Computed values

r2SCAN+rVV10 run on K₂PdC₂ [P-3m1, no. 164] finished: density = 2.97 g/cm³, energy above competing phases = -14 meV/atom, cohesive energy = 4.38 eV/atom
r2SCAN's bands with HSE06's correction to the gap (with spin-orbit coupling) run on AgCu₃TiSe₄ [P-43m, no. 215], temperature: 600, doping: 21 finished: computed band gap with spin-orbit coupling, negative for an overlap = 2.27 eV